Computed values

crystal, system, functional, remark, ¹⁷O QCC (C_Q) [MHz], EFG asymmetry parameter η
amorphous InGaZnO4 (cooled at 270 K/ps), "O atom (bonded to 1 In and 2 Ga; 3.26 Å from the defect) at an O vacancy (charge +2; the missing O was bonded to 3 In and 1 Ga; nearest metals In at 2.0 Å, In at 2.2 Å, Ga at 2.8 Å, In at 2.8 Å and In at 3.5 Å)", r2SCAN, such values missed their lab check; a learned potential made the glass; the structure isn't a minimum in HSE06; includes a lasting rearrangement of the glass, 5.68, 0.41